F migration along the Σ9 (114)[1-10] symmetric tilt GB of bcc Mo | RPBE (remark: the same calculation in r2SCAN missed its lab check) | migration activation energy E_m of the F interstitial along [1-10]: 0.76 eV | migration activation energy E_m of the F interstitial along [22-1]: 2.85 eV